First-principles data

According to RPBE, the (110) surface of Pd4ZnSi [Pnma] has a surface energy per unit area of 1.14 J/m^2.
At the hybrid DFT (HSE06) level, Sr2CeMnO6 [P21/c, No. 14] shows a calculated minimum direct band gap of 3.85 eV.
According to a search for surface states (r²SCAN), stannite CuZn2GaSe4 [I-42m, No. 121] (remark: may differ on a face or cut of like energy) has a calculated energy depth to which empty surface states extend into the bandgap of 0.00 eV, a calculated extent of occupied surface states into the band gap of 0.00 eV and a calculated energy range of the band gap covered by surface states of 0.00 eV.
According to DFT (r2SCAN), sinoite (disilicon dinitride oxide) (anion: N) has a ΔE_hydrolysis (to NH3) of -0.98 eV per H₂O.